Q: What does r2SCAN+rVV10 give for a lone Ir adatom on H/Si(110) with every first-layer Si atom bearing one H (incl. any reaction with the surface) (remark: this method missed its lab check; it reacts with the surface, and a lower structure may well be missing)?
A: The adatom adsorption energy vs. free atom, sign chosen so that positive means bound is 5.43 eV.